Q: What does optB88-vdW give for Pb replacing Al (Pb_Al) (site 3 of 3) in RuNi₄Al₅ (P4/mmm) (site fraction 1/20) (remark: doubtful: it includes the strain energy of another functional's geometry)?
A: The energy of substitution is 3.0 eV.

Q: What does DFT (r2SCAN) give for the (100) surface of MgCd₂Zn₂S₅ (Imm2) (slab thickness = 7.9 Å)?
A: The γ_surf is 0.5 J/m2.

Q: What does DFT (r2SCAN) give for Sn replacing vanadium (Sn_V) in L12 VRh₃ (site fraction 1/8)?
A: The cell length a is 3.793 Å, the ⟨d⟩ from the doped site to its 12 NNs is 2.753 Å and the per-atom volume change ΔV/V_0 is 1.498 %.

Q: What does DFT (r2SCAN) give for neutral Na on the Ag site (Na_Ag) in Na₂AgAsS₄ (I4̄) (pure-element reservoirs, 32-atom supercell)?
A: The defect formation enthalpy ΔH_f is -2.1 eV.

Q: What does DFT (LDA) give for the neutral In vacancy (V_In) (site 1 of 2) in YIn₃Te₄ (R3̄m) (pure-element reservoirs, 32-atom supercell) (remark: doubtful: it includes the strain energy of another functional's geometry)?
A: The defect formation enthalpy ΔH_f is 1.3 eV.

Task: estimate the PET-OMat-S (machine-learned potential) result for Ca₂Ni₃CuSi₂ (P3m1) (remark: without LO-TO splitting).
Answer: highest-frequency Γ mode without LO–TO splitting 367 cm-1

Task: estimate the LAK result for Cu₄Sn₃Bi (Pmm2).
Answer: density of states within about 0.4 eV of the Fermi energy 0.352 states/eV per atom

Q: What does DFT (r2SCAN) give for HfGe (Cmcm)?
A: The density of states within about 0.2 eV of the Fermi energy is 0.325 states/eV per atom and the Fermi velocity averaged over the Fermi surface is 4.625 10⁵ m/s.

Task: estimate the DFT (LDA) result for Sn₄Hg₂Se₂STe₃ (Pm) (remark: doubtful: it includes the strain energy of another functional's geometry).
Answer: formation energy referenced to the Pm phases of Sn₄Hg₂S₃Te₃ and Sn₄Hg₂Se₃Te₃ -2.623 meV per atom

Task: estimate the DFT (r2SCAN) result for CrSn₂ (Fddd) (remark: not the ground state; doubtful).
Answer: formation energy per atom 0.3 eV per atom

Q: What does MS0 give for As replacing Se (As_Se) in AuGaSe₂ (P4₂/m) (site fraction 1/16) (remark: doubtful: it includes the strain energy of another functional's geometry)?
A: The energy of substitution is 1.7 eV.

Task: estimate the PBEsol+DMFT result for the (010) surface of Li₃SbNi₂O₆ (C2/m) (slab thickness = 13.4 Å).
Answer: largest local d moment surviving at long times in the paramagnet 1.883 μB and largest unscreened (instantaneous) d-shell local moment 1.915 μB